Computed values

[PBEsol] Mg2OsH6(111) slab [Fm-3m], 7.6 Å thick film: slab thickness between the outermost nuclei = 5.987 Å, minimum interatomic distance = 1.698 Å
[r2SCAN] SrAlSnH(11-20) slab [P3m1], 8.9 Å thick film: slab thickness between the outermost nuclei = 8.954 Å, minimum interatomic distance = 1.652 Å
[LDA] NiWO4 (nickel tungstate) [P2/c], (001) face, 9.7 Å thick film: slab thickness between the outermost nuclei = 8.868 Å
[r2SCAN] SrGaSiH(11-20) slab [P3m1], 8.4 Å thick film: slab thickness between the outermost nuclei = 8.651 Å
[PBE] hcp Cd [P63/mmc], (10-11) surface, 14.3 Å film (remark: doubtful: the cells may differ in a second way, such as a distortion that only some of them made, so their differences needn't come from the stated change): slab thickness between the outermost nuclei = 12.92 Å
[PBE] CaGaGeH(11-20) slab [P3m1], 10.4 Å thick film: slab thickness between the outermost nuclei = 10.45 Å, minimum interatomic distance = 1.693 Å
[PBE] TiCrH(010) slab [Amm2], 6.4 Å thick film (remark: doubtful): slab thickness between the outermost nuclei = 5.637 Å, minimum interatomic distance = 1.742 Å
[PBEsol] LaAlH6(11-20) slab [R-3m], 6.4 Å thick film: slab thickness between the outermost nuclei = 5.564 Å, minimum interatomic distance = 1.700 Å